DFT results

Crystal & Space group & System & Method & Electron affinity [eV] & expt. \\
\hline
AgCoS2 & R-3m & (01-15) surface, ending in half a plane of Ag over S, from the bulk band edges & HSE & 4.28 & - \\
BiAuCaSr (110) surface & F-43m & outermost layer BiAuCaSr, subsurface BiAuCaSr, from the bulk band edges & HSE & 2.80 & - \\
SnGeTe2 & R-3m & (10-11) surface, ending in half a plane of Ge over Te, from the bulk band edges & r²SCAN+rVV10 & 4.06 & - \\
SrBr2 & Pnma & (101) surface, ending in half a plane of Br over Sr, from the bulk band edges & r²SCAN+rVV10 & 2.70 & - \\
CaHI (calcium hydride iodide) & P4/nmm & (001)-oriented surface, outermost layer I, subsurface Ca, from the bulk band edges & HSE & 2.66 & - \\
RuMgLa2O6 (10-14) surface & R-3 & outermost layer 2 O, subsurface La2MgRuO2, from the bulk band edges & HSE & 3.45 & - \\
rock-salt GaN & Fm-3m & (311) surface, ending in half a plane of N over Ga, from the bulk band edges & r²SCAN & 4.90 & GaN (P63mc): electron affinity = 4.1 eV (n-type) \\
Ag2CdSnSe4 & I-42m & (001) surface, ending in half a plane of Ag over 2 Se, from the bulk band edges & r²SCAN+rVV10 & 5.06 & - \\
Sn5Zn2Hg3Cu10S20 (11-4) surface & C2 & outermost layer Cu10S10, subsurface Hg3Zn2Sn5S10, from the bulk band edges & r²SCAN & 5.47 & - \\
Na2PdN4O12 (100) surface & P2_1/c & outermost layer O, subsurface O and N, from the bulk band edges & r²SCAN & 4.20 & - \\
CsNaMoO4·2H2O & P212121 & (010) surface, ending in half a plane of O over H, half a plane of O and MoOH, from the bulk band edges & HSE & 1.58 & - \\
pyrochlore Y2Hf2O7 & Fd-3m & (110) surface, ending in half a plane of O over half a plane of YHf, half a plane of O and YHfO3, from the bulk band edges & HSE & 1.84 & - \\
CaRb4Br6 (10-11) surface & R-3c & outermost layer Br, subsurface a half-occupied layer of Rb and Rb, from the bulk band edges & HSE & 1.01 & - \\
Bi2O2Se & C2/c & (110) surface, ending in Se over Bi, from the bulk band edges & HSE & 3.73 & - \\
dolomite-type MgSnB2O6 (01-12) surface & - & outermost layer a half-occupied layer of O, subsurface a half-occupied layer of B2O2, a half-occupied layer of O and MgSn, from the bulk band edges & r²SCAN & 3.92 & - \\
AgRb2AsS4 (10-1) surface & P-1 & outermost layer Ag, subsurface Rb2S2, from the bulk band edges & HSE & 2.59 & - \\
Au2BaP4 (012) surface & Fddd & outermost layer Au, subsurface P, from the bulk band edges & r²SCAN & 3.96 & - \\
Hg3MgS4 (110) surface & P-43m & outermost layer Hg2S2, subsurface MgHgS2, from the bulk band edges & r²SCAN+rVV10 & 5.49 & - \\
Sr2SiS4 (10-1) surface & P2_1/m & outermost layer Sr, subsurface S, from the bulk band edges & r²SCAN & 1.27 & - \\
HgGeSe (010) surface & Pmn2_1 & outermost layer Hg, subsurface Hg, from the bulk band edges & HSE & 4.27 & - \\
Na2Cr2O7 (sodium dichromate) & P-1 & (001)-oriented surface, outermost layer Na, subsurface Na and 3 O, from the bulk band edges & HSE & 3.75 & - \\
Ta4SrO11 (10-10) surface & P6_322 & outermost layer 2 O, subsurface 2 O and 2 Ta, from the bulk band edges & HSE & 2.74 & - \\
Ruddlesden-Popper Sr2TiO4 & I4/mmm & (110) surface, ending in half a plane of O over Sr2TiO2, from the bulk band edges & HSE & 2.98 & - \\
ScGdS3 (121) surface & Pnma & outermost layer S, subsurface 2 S, from the bulk band edges & HSE & 3.73 & - \\